Calculated properties

CrOsTcO6 (R3, No. 146)
functional: r²SCAN+U
formation energy per atom: -1.62 eV per atom

PF3 (P212121, No. 19)
functional: r²SCAN+rVV10
formation energy per atom: -2.51 eV per atom

(1 5 0) Th2NiC surface (Cmcm, No. 63), spin polarization neglected
functional: DFT-r2SCAN
E_vac − EF: 3.32 eV

Cs5Ag5ZnAs4 (P2/m, No. 10)
functional: r²SCAN+rVV10
formation energy per atom: -0.40 eV per atom

WCu (P-3)
functional: DFT-r2SCAN
ρ: 14.86 g/cm³
formation energy with respect to competing phases: 61 meV/atom
cohesive energy: 5.87 eV per atom
DOS(EF): 0.37 per eV per atom

(1 1 0) V5Fe10Ga4Si surface (I4/m, No. 87)
functional: DFT-r2SCAN
surface energy γ: 2.43 J/m2

MnSc2S4 (Fd-3m)
functional: DFT-r2SCAN
average discharge voltage to a 0.05 V cutoff vs. Li metal: 0.63 V
lithium storage capacity with a lower cutoff voltage of 0.05 V: 785 mAh/g
ΔV/V (Li half-cell, discharged to 0.05 V): 66 %

LaThC (P4/nmm, No. 129)
functional: r²SCAN+rVV10
computed band gap: 0.00 eV